Computed values

Calculations on HfNi2B2 (No. 139) with SevenNet-l3i5 (machine-learned potential) yield an arithmetic mean of the Voigt and Reuss shear moduli of 99.57 GPa, an aggregate Young's modulus Y (VRH) of 257.3 GPa, an elastic stiffness constant C11 of 339.4 GPa, an elastic stiffness constant C12 of 171.8 GPa, an elastic stiffness constant C13 of 142.3 GPa and an elastic stiffness constant C33 of 280.3 GPa.

With MACE-MPA-0 (machine-learned potential), we obtain for HfNi6Al (No. 187) an arithmetic mean of the Voigt and Reuss shear moduli of 62.66 GPa, an aggregate Young's modulus Y (VRH) of 167.0 GPa, an elastic stiffness constant C11 of 257.4 GPa, an elastic stiffness constant C12 of 137.3 GPa, an elastic stiffness constant C13 of 105.0 GPa and an elastic stiffness constant C33 of 290.5 GPa.